## Sr2TiGeN4 in P4mm
r²SCAN results
net moment: 0.00 μB/atom

## Bi(BF4)F2 in Cm
r2SCAN+rVV10 results
net moment: 0.00 μB/atom

## NaSr2Cu2I2 in P-6m2
r²SCAN results
net moment: 0.00 μB/atom

## Al2TeS2 in Cmc2_1
r2SCAN+rVV10 results
net moment: 0.00 μB/atom

## BaAl2Si2O8 in R-3
r²SCAN results
net moment: 0.00 μB/atom

## LiNiIn2 in Fm-3m
r²SCAN results
net moment: 0.00 μB/atom

## P4S in Pmmn
r2SCAN+rVV10 results
net moment: 0.00 μB/atom

## Ruddlesden–Popper Sr3Ti2O7
r2SCAN+rVV10 results
net moment: 0.00 μB/atom

## CH2N2 in Fdd2
GGA-PBEsol results
net moment: 0.00 μB/atom

## Na2S2O3 in Cm
r2SCAN+rVV10 results
net moment: 0.00 μB/atom

## HgSO4 in Pmn2_1
r²SCAN results
net moment: 0.00 μB/atom

## SrLaNi3As3O in P4/nmm
GGA-PBEsol results
net moment: 0.00 μB/atom